Crystal & System & Theory & Remark & Initial-state O 1s binding-energy shift (relative to its element's mean in the defect-free film) [eV] & Initial-state O 1s binding-energy shift (relative to the same atom without the defect) [eV] \\
\hline
a-InZnO (In:Zn = 5:1) & O atom (bonded to 3 In and 1 Zn; 3.61 Å from the defect) at an O vacancy holding two H (charge 0; as two H on metals; the missing O was bonded to 3 In; nearest metals In at 2.0 Å, In at 2.1 Å, In at 2.3 Å, In at 2.8 Å and In at 3.3 Å) & r2SCAN & not checked against measurements; a learned potential made the glass; with the core hole its sign may differ & 0.32 & -0.07 \\
a-InGaO (In:Ga = 1:2) & O atom (bonded to 3 Ga; 2.60 Å from the defect) at an O vacancy (charge +2; the missing O was bonded to 1 In and 2 Ga; nearest metals Ga at 1.8 Å, Ga at 2.2 Å, In at 2.7 Å, Ga at 3.5 Å and Ga at 3.5 Å) & r2SCAN & not checked against measurements; a learned potential made the glass; includes a lasting rearrangement of the glass; without the cell's charged background, about 0.2 eV higher per unit of positive charge; with the core hole its sign may differ & 0.51 & 0.11 \\
amorphous InGaZnO$_4$ with a low mass density of 4.75 g cm⁻³ & O atom (bonded to 1 In, 1 Ga and 1 Zn; 3.56 Å from the defect) at an O vacancy holding two H (charge 0; as two H on metals; the missing O was bonded to 2 In, 1 Ga and 1 Zn; nearest metals In at 2.0 Å, Ga at 2.3 Å, In at 2.5 Å, Zn at 2.5 Å and Zn at 3.4 Å) & r2SCAN & not checked against measurements; a learned potential made the glass; with the core hole its sign may differ & 0.33 & 0.00 \\
amorphous mixed oxide of indium, gallium and zinc in the atomic proportions 1:1:2 & O atom (bonded to 1 Ga and 2 Zn; 3.43 Å from the defect) at an O vacancy (charge 0; the missing O was bonded to 2 In and 2 Zn; nearest metals Zn at 1.7 Å, In at 1.8 Å, In at 2.5 Å, Zn at 2.6 Å and Zn at 3.5 Å) & r2SCAN & not checked against measurements; a learned potential made the glass; with the core hole its sign may differ & -0.29 & -0.01 \\
amorphous mixed oxide of indium, gallium and zinc in the atomic proportions 1:3:6 & O atom (bonded to 1 In, 1 Ga and 2 Zn; 3.95 Å from the defect) at interstitial H (charge -1; as a hydroxyl; nearest metals Ga at 2.3 Å, Zn at 2.4 Å, Zn at 2.5 Å, Zn at 2.6 Å and Zn at 2.6 Å) & r2SCAN & not checked against measurements; a learned potential made the glass; metals trap two of the electrons, and in HSE06 such forms are almost never as stable as charge +1; includes a lasting rearrangement of the glass; without the cell's charged background, about 0.2 eV higher per unit of positive charge; with the core hole its sign may differ & 0.29 & 0.09 \\
amorphous mixed oxide of indium, gallium and zinc in the atomic proportions 10:1:1 & O atom (bonded to 4 In; 3.25 Å from the defect) at an O vacancy (charge 0; the missing O was bonded to 3 In; nearest metals In at 1.9 Å, In at 2.0 Å, In at 2.3 Å, In at 3.5 Å and In at 3.8 Å) & r2SCAN & not checked against measurements; a learned potential made the glass; it may ionize in a larger cell; with the core hole its sign may differ & 0.21 & 0.07 \\
amorphous In-Ga-Zn oxide (In:Ga:Zn = 1:2:1) & O atom (bonded to 1 In and 2 Zn; 3.38 Å from the defect) at interstitial H (charge -1; as a hydroxyl; nearest metals Zn at 2.5 Å, Zn at 2.5 Å, Zn at 2.5 Å, Ga at 3.2 Å and Ga at 3.2 Å) & r2SCAN & not checked against measurements; a learned potential made the glass; metals trap two of the electrons, and in HSE06 such forms are almost never as stable as charge +1; includes a lasting rearrangement of the glass; without the cell's charged background, about 0.2 eV higher per unit of positive charge; with the core hole its sign may differ & -0.85 & -0.12 \\
a-InZnO (In:Zn = 1:3) & O atom (neighbours Zn at 1.94 Å (which has 4 O), Zn at 1.94 Å (3 O), Zn at 1.99 Å (4 O), In at 2.13 Å (5 O); 3.09 Å from the defect) at an O vacancy holding one H (charge -1; as H on metal; the missing O was bonded to 1 In and 3 Zn; nearest metals Zn at 1.5 Å, Zn at 1.8 Å, In at 2.0 Å, Zn at 2.5 Å and Zn at 3.1 Å) & r2SCAN & not checked against measurements; a learned potential made the glass; it may ionize in a larger cell; metals trap two of the electrons, and in HSE06 such forms are almost never as stable as charge +1; without the cell's charged background, about 0.2 eV higher per unit of positive charge; with the core hole its sign may differ & 0.70 & 0.28 \\
amorphous In-Ga-Zn oxide (In:Ga:Zn = 1:3:2) & O atom (bonded to 1 In, 1 Ga and 2 Zn; 2.93 Å from the defect) at an O vacancy holding one H (charge -1; as H on metal; the missing O was bonded to 1 In, 1 Ga and 1 Zn; nearest metals Zn at 1.5 Å, Ga at 1.6 Å, In at 2.4 Å, Ga at 3.1 Å and Zn at 3.3 Å) & r2SCAN & not checked against measurements; a learned potential made the glass; the structure isn't a minimum in HSE06; metals trap two of the electrons, and in HSE06 such forms are almost never as stable as charge +1; without the cell's charged background, about 0.2 eV higher per unit of positive charge; with the core hole its sign may differ & 0.25 & -0.21 \\
amorphous mixed oxide of indium, gallium and zinc in the atomic proportions 3:1:2 & O atom (bonded to 4 In; 3.21 Å from the defect) at interstitial H (charge +1; as a hydroxyl; nearest metals Ga at 2.4 Å, In at 2.6 Å, In at 2.6 Å, Zn at 2.7 Å and In at 2.8 Å) & r2SCAN & not checked against measurements; a learned potential made the glass; without the cell's charged background, about 0.2 eV higher per unit of positive charge; with the core hole its sign may differ & 0.13 & 0.01 \\
amorphous mixed oxide of indium, gallium and zinc in the atomic proportions 1:1:4 & O atom (of a hydroxyl; neighbours Zn at 2.01 Å (which has 4 O), Zn at 2.09 Å (5 O), In at 2.21 Å (6 O); H at 0.974 Å; 0.97 Å from the defect) at interstitial H (charge +1; as a hydroxyl; nearest metals Zn at 2.3 Å, Zn at 2.5 Å, Zn at 2.5 Å, In at 2.6 Å and Ga at 2.7 Å) & r2SCAN & not checked against measurements; a learned potential made the glass; without the cell's charged background, about 0.2 eV higher per unit of positive charge; with the core hole its sign may differ & 1.26 & 1.18 \\
a-InGaO (In:Ga = 1:1) & O atom (bonded to 2 In and 2 Ga; 3.58 Å from the defect) at an O vacancy holding two H (charge +2; as one H on metal and a hydroxyl; the missing O was bonded to 1 In and 2 Ga; nearest metals In at 2.0 Å, Ga at 2.2 Å, Ga at 2.2 Å, Ga at 3.2 Å and In at 3.3 Å) & r2SCAN & not checked against measurements; a learned potential made the glass; the structure isn't a minimum in HSE06; without the cell's charged background, about 0.2 eV higher per unit of positive charge; with the core hole its sign may differ & 0.25 & 0.14 \\
amorphous In-Ga-Zn oxide (In:Ga:Zn = 4:2:3) & O atom (bonded to 3 In and 1 Ga; to 2 In and 1 Ga without the defect; 2.86 Å from the defect) at interstitial H (charge -1; as H on metal; nearest metals In at 1.8 Å, In at 2.0 Å, Ga at 2.8 Å, Zn at 3.3 Å and Zn at 3.4 Å) & r2SCAN & not checked against measurements; a learned potential made the glass; usually not the lowest form at this charge; includes a lasting rearrangement of the glass; without the cell's charged background, about 0.2 eV higher per unit of positive charge; with the core hole its sign may differ & 0.24 & 0.25 \\
amorphous mixed oxide of indium, gallium and zinc in the atomic proportions 2:1:2 & O atom (bonded to 1 In, 1 Ga and 2 Zn; 3.39 Å from the defect) at an O vacancy holding two H (charge +2; as one H on metal and a hydroxyl; the missing O was bonded to 2 In, 1 Ga and 1 Zn; nearest metals Zn at 1.9 Å, In at 2.2 Å, Ga at 2.4 Å, In at 2.6 Å and Zn at 3.2 Å) & r2SCAN & not checked against measurements; a learned potential made the glass; without the cell's charged background, about 0.2 eV higher per unit of positive charge; with the core hole its sign may differ & 0.23 & 0.17 \\
amorphous mixed oxide of indium, gallium and zinc in the atomic proportions 5:1:6 & O atom (bonded to 1 In and 3 Zn; 3.09 Å from the defect) at interstitial H (charge -1; as H on metal; nearest metals In at 1.9 Å, Zn at 1.9 Å, Zn at 2.4 Å, In at 2.5 Å and Ga at 3.2 Å) & r2SCAN & not checked against measurements; a learned potential made the glass; usually not the lowest form at this charge; without the cell's charged background, about 0.2 eV higher per unit of positive charge; with the core hole its sign may differ & -0.05 & -0.09 \\
amorphous mixed oxide of indium, gallium and zinc in the atomic proportions 3:1:1 & O atom (bonded to 3 In and 1 Zn; 3.19 Å from the defect) at interstitial H (charge +1; as a hydroxyl; nearest metals In at 2.4 Å, In at 2.8 Å, Zn at 2.8 Å, In at 2.8 Å and In at 2.9 Å) & r2SCAN & not checked against measurements; a learned potential made the glass; without the cell's charged background, about 0.2 eV higher per unit of positive charge; with the core hole its sign may differ & 0.21 & 0.08 \\
a-GaZnO (Ga:Zn = 5:1) & O atom (bonded to 3 Ga; 2.64 Å from the defect) at an O vacancy (charge +2; the missing O was bonded to 1 Ga and 2 Zn; nearest metals Ga at 2.3 Å, Zn at 2.9 Å, Ga at 2.9 Å, Zn at 2.9 Å and Ga at 3.3 Å) & r2SCAN & not checked against measurements; a learned potential made the glass; without the cell's charged background, about 0.2 eV higher per unit of positive charge; with the core hole its sign may differ & 0.39 & 0.38 \\
amorphous mixed oxide of indium, gallium and zinc in the atomic proportions 3:2:1 & O atom (bonded to 2 In, 1 Ga and 1 Zn; 3.56 Å from the defect) at interstitial H (charge -1; as a hydroxyl; nearest metals Ga at 2.3 Å, Zn at 2.5 Å, Ga at 2.6 Å, In at 2.8 Å and In at 2.8 Å) & r2SCAN & not checked against measurements; a learned potential made the glass; metals trap two of the electrons, and in HSE06 such forms are almost never as stable as charge +1; includes a lasting rearrangement of the glass; without the cell's charged background, about 0.2 eV higher per unit of positive charge; with the core hole its sign may differ & 0.21 & -0.05 \\
a-InGaO (In:Ga = 2:1) & O atom (bonded to 4 In; 3.50 Å from the defect) at an O vacancy holding one H (charge -1; as H on metal; the missing O was bonded to 2 In and 1 Ga; nearest metals In at 1.8 Å, In at 2.2 Å, Ga at 2.9 Å, Ga at 3.2 Å and Ga at 3.2 Å) & r2SCAN & not checked against measurements; a learned potential made the glass; it may ionize in a larger cell; metals trap two of the electrons, and in HSE06 such forms are almost never as stable as charge +1; without the cell's charged background, about 0.2 eV higher per unit of positive charge; with the core hole its sign may differ & 0.10 & 0.05 \\
non-crystalline Ga$_2$O$_3$ & O atom (neighbours Ga at 1.87 Å (which has 5 O), Ga at 1.89 Å (5 O), Ga at 1.89 Å (4 O); 2.71 Å from the defect) at an O vacancy (charge +2; the missing O was bonded to 3 Ga; nearest metals Ga at 1.9 Å, Ga at 2.1 Å, Ga at 2.3 Å, Ga at 3.0 Å and Ga at 3.1 Å) & r2SCAN & not checked against measurements; a learned potential made the glass; includes a lasting rearrangement of the glass; without the cell's charged background, about 0.2 eV higher per unit of positive charge; with the core hole its sign may differ & 0.26 & -0.41 \\
amorphous mixed oxide of indium, gallium and zinc in the atomic proportions 5:1:3 & O atom (bonded to 4 In; 3.05 Å from the defect) at an O vacancy holding one H (charge +1; as H on metal; the missing O was bonded to 3 In and 1 Zn; nearest metals In at 2.0 Å, In at 2.4 Å, In at 2.5 Å, Zn at 2.9 Å and In at 3.4 Å) & r2SCAN & not checked against measurements; a learned potential made the glass; the structure isn't a minimum in HSE06; without the cell's charged background, about 0.2 eV higher per unit of positive charge; with the core hole its sign may differ & 0.01 & -0.05 \\
a-InGaO (In:Ga = 3:1) & O atom (bonded to 1 In and 2 Ga; 2.99 Å from the defect) at an O vacancy (charge 0; the missing O was bonded to 2 In and 1 Ga; nearest metals Ga at 1.6 Å, In at 2.0 Å, In at 2.6 Å, In at 2.9 Å and In at 3.7 Å) & r2SCAN & not checked against measurements; a learned potential made the glass; with the core hole its sign may differ & 0.32 & -0.19 \\
a-GaZnO (Ga:Zn = 1:1) & O atom (bonded to 1 Ga and 3 Zn; 3.50 Å from the defect) at an O vacancy (charge +2; the missing O was bonded to 1 Ga and 3 Zn; nearest metals Zn at 2.0 Å, Zn at 2.3 Å, Zn at 2.5 Å, Ga at 3.2 Å and Ga at 3.2 Å) & r2SCAN & not checked against measurements; a learned potential made the glass; includes a lasting rearrangement of the glass; without the cell's charged background, about 0.2 eV higher per unit of positive charge; with the core hole its sign may differ & 0.88 & 0.42 \\
amorphous In-Zn oxide (In:Zn = 2:1) & O atom (bonded to 4 In; 2.68 Å from the defect) at an O vacancy holding one H (charge +1; as H on metal; the missing O was bonded to 3 In; nearest metals In at 2.0 Å, In at 2.1 Å, In at 2.8 Å, In at 3.3 Å and In at 3.7 Å) & r2SCAN & not checked against measurements; a learned potential made the glass; without the cell's charged background, about 0.2 eV higher per unit of positive charge; with the core hole its sign may differ & 0.70 & 0.01 \\
amorphous In-Zn oxide (In:Zn = 1:1) & O atom (bonded to 2 In and 2 Zn; 3.42 Å from the defect) at interstitial H (charge +1; as a hydroxyl; nearest metals Zn at 2.2 Å, Zn at 2.4 Å, Zn at 2.5 Å, In at 2.6 Å and In at 2.7 Å) & r2SCAN & not checked against measurements; a learned potential made the glass; includes a lasting rearrangement of the glass; without the cell's charged background, about 0.2 eV higher per unit of positive charge; with the core hole its sign may differ & 0.28 & 0.21 \\
amorphous mixed oxide of indium, gallium and zinc in the atomic proportions 2:1:1 & O atom (bonded to 3 In and 1 Zn; 3.35 Å from the defect) at an O vacancy (charge 0; the missing O was bonded to 2 In, 1 Ga and 1 Zn; nearest metals Zn at 1.4 Å, In at 2.3 Å, In at 2.4 Å, Ga at 2.4 Å and Zn at 3.5 Å) & r2SCAN & not checked against measurements; a learned potential made the glass; it may ionize in a larger cell; with the core hole its sign may differ & 0.15 & -0.09 \\
non-crystalline In$_2$O$_3$ & O atom (bonded to 5 In; to 4 In without the defect; 3.66 Å from the defect) at interstitial H (charge +1; as a hydroxyl; nearest metals In at 2.5 Å, In at 2.6 Å, In at 2.7 Å, In at 2.7 Å and In at 2.7 Å) & r2SCAN & not checked against measurements; a learned potential made the glass; without the cell's charged background, about 0.2 eV higher per unit of positive charge; with the core hole its sign may differ & 0.18 & 0.08 \\
amorphous mixed oxide of indium, gallium and zinc in the atomic proportions 2:2:1 & O atom (bonded to 1 In, 2 Ga and 1 Zn; 2.91 Å from the defect) at interstitial H (charge -1; as a hydroxyl; nearest metals Ga at 2.4 Å, Zn at 2.6 Å, Zn at 2.6 Å, In at 2.8 Å and Ga at 2.9 Å) & r2SCAN & not checked against measurements; a learned potential made the glass; it may ionize in a larger cell; metals trap two of the electrons, and in HSE06 such forms are almost never as stable as charge +1; without the cell's charged background, about 0.2 eV higher per unit of positive charge; with the core hole its sign may differ & 0.45 & -0.28 \\
amorphous mixed oxide of indium, gallium and zinc in the atomic proportions 2:3:1 & O atom (neighbours Ga at 1.84 Å (which has 3 O), Ga at 1.89 Å (4 O), Ga at 2.04 Å (6 O); 2.95 Å from the defect) at an O vacancy holding one H (charge +1; as H on metal; the missing O was bonded to 1 In and 2 Ga; nearest metals Ga at 1.7 Å, In at 2.0 Å, Ga at 2.8 Å, Ga at 2.9 Å and Ga at 3.3 Å) & r2SCAN & not checked against measurements; a learned potential made the glass; without the cell's charged background, about 0.2 eV higher per unit of positive charge; with the core hole its sign may differ & -0.07 & -0.36 \\